Simulation summary

Q: What does MACE-MPA-0+D3(BJ) (machine-learned potential) give for the (100) surface of Li3AgCl3Br (I4mm) (12.9 Å film)?
A: The surface energy is 0.33 J/m².

Task: estimate the GGA-PBE result for a (001) slab of rocksalt HfN (No. 225) (slab thickness = 11.3 Å).
Answer: surface energy 1.47 J/m²

Q: What does GGA-PBE give for a (110) slab of bcc Fe (slab thickness = 6.0 Å)?
A: The surface energy is 2.44 J/m².
In experiments on Fe (bcc, Im-3m), the mean surface energy is 2.1 J/m².

Task: estimate the vdW-DF-cx result for a (110) slab of SnPbS2 (No. 123) (slab thickness = 5.9 Å) (remark: doubtful: it includes the strain energy of another functional's geometry).
Answer: surface energy 0.27 J/m²

Task: estimate the revPBE result for a (100) slab of ordered Zr0.5Hf0.5O2 (No. 119) (slab thickness = 8.0 Å) (remark: doubtful: it includes the strain energy of another functional's geometry).
Answer: surface energy 0.81 J/m²

Q: What does GGA-PBE give for the (110) surface of MgO (Fm-3m) (10.4 Å film) (remark: doubtful: it includes the strain energy of another functional's geometry)?
A: The surface energy is 2.16 J/m².
Measurements on MgO (Fm-3m) find a mean surface energy of 1 J/m² (298 K).

Q: What does SevenNet-l3i5 (machine-learned potential) give for a (010) slab of MgSi (No. 2) (slab thickness = 5.8 Å)?
A: The surface energy is 0.50 J/m².

Q: What does MACE-MPA-0 (machine-learned potential) give for a (11-20) slab of InGaAlAs3 (No. 156) (slab thickness = 8.3 Å)?
A: The surface energy is 0.50 J/m².

Task: estimate the GGA-PBEsol result for a (11-20) slab of CrFeTe2 (No. 164) (slab thickness = 6.0 Å).
Answer: surface energy 0.95 J/m²

Q: What does AM05 give for a (11-20) slab of PbGe (No. 156) (slab thickness = 5.8 Å) (remark: doubtful: it includes the strain energy of another functional's geometry)?
A: The surface energy is 0.31 J/m².

Q: What does GGA-PBE give for a (110) slab of zincblende GaSb (slab thickness = 8.6 Å) (remark: doubtful: it includes the strain energy of another functional's geometry)?
A: The surface energy is 0.46 J/m².

Task: estimate the SevenNet-l3i5 (machine-learned potential) result for a (010) slab of FeNi3B4 (No. 38) (slab thickness = 7.1 Å).
Answer: surface energy 2.18 J/m²

Q: What does Stillinger-Weber (force field) give for a (11-20) slab of ordered CdS0.5Te0.5 (No. 160) (slab thickness = 8.9 Å)?
A: The surface energy is 0.66 J/m².

Task: estimate the SevenNet-0 (machine-learned potential) result for a (110) slab of MnZn (No. 221) (slab thickness = 4.2 Å).
Answer: surface energy 1.09 J/m²

Task: estimate the GGA-PBEsol result for a (11-20) slab of GaAlO3 (No. 148) (slab thickness = 9.8 Å).
Answer: surface energy 1.82 J/m²

Q: What does PET-OMAD-S+D3(BJ) (machine-learned potential) give for a (11-20) slab of ordered Cs0.5Rb0.5H (No. 166) (slab thickness = 6.6 Å)?
A: The surface energy is 0.38 J/m².

Q: What does GGA-PBEsol give for a (100) slab of InBi (No. 129) (slab thickness = 9.7 Å)?
A: The surface energy is 0.50 J/m².

Q: What does optB88-vdW give for a (001) slab of ScAg2 (No. 139) (slab thickness = 17.9 Å)?
A: The surface energy is 1.56 J/m².

Task: estimate the vdW-DF2 result for a (11-20) slab of B2NP (No. 160) (slab thickness = 7.3 Å) (remark: doubtful: it includes the strain energy of another functional's geometry).
Answer: surface energy 0.40 J/m²

Q: What does PET-OMAD-S (machine-learned potential) give for a (11-20) slab of Ga2NP (No. 156) (slab thickness = 3.5 Å)?
A: The surface energy is 0.41 J/m².

Q: What does PET-MAD-S 1.6 (machine-learned potential) give for a (001) slab of ScB12 (No. 225) (slab thickness = 3.7 Å)?
A: The surface energy is 3.62 J/m².

Task: estimate the SevenNet-0 (machine-learned potential) result for a (10-10) slab of Sc2YN3 (No. 164) (slab thickness = 11.3 Å).
Answer: surface energy 2.42 J/m²

Q: What does GGA-PBEsol give for the (001) surface of C49 TiSi2 (Cmcm) (8.9 Å film)?
A: The surface energy is 1.85 J/m².

Q: What does PET-OMat-S (machine-learned potential) give for a (110) slab of CrIrCoPb (No. 216) (slab thickness = 6.7 Å)?
A: The surface energy is 0.97 J/m².

Q: What does MACE-MPA-0 (machine-learned potential) give for the (10-10) surface of wurtzite GaN (P63mc) (5.6 Å film)?
A: The surface energy is 1.38 J/m².

Q: What does SevenNet-0 (machine-learned potential) give for a (010) slab of Ge2Sb2Te5 (No. 8) (slab thickness = 9.0 Å)?
A: The surface energy is 0.09 J/m².

Task: estimate the r²SCAN result for a (100) slab of CeNi2SiGe (No. 107) (slab thickness = 8.2 Å) (remark: doubtful: it includes the strain energy of another functional's geometry).
Answer: surface energy 1.67 J/m²

Task: estimate the GGA-PBE result for a (001) slab of Nb3N5 (No. 63) (slab thickness = 15.5 Å).
Answer: surface energy 1.36 J/m²

Q: What does PET-OMat-S (machine-learned potential) give for the (10-10) surface of Al2S3 (R-3c) (3.5 Å film)?
A: The surface energy is 0.09 J/m².

Task: estimate the MACE-MPA-0 (machine-learned potential) result for a (110) slab of SnS2 (No. 122) (slab thickness = 8.7 Å).
Answer: surface energy 0.43 J/m²

Task: estimate the GGA-PBE result for a (10-10) slab of NiAs-type CrSb (slab thickness = 10.4 Å).
Answer: surface energy 0.91 J/m²

Q: What does r²SCAN give for a (110) slab of TiRuO4 (No. 109) (slab thickness = 9.3 Å) (remark: doubtful: it includes the strain energy of another functional's geometry)?
A: The surface energy is 1.46 J/m².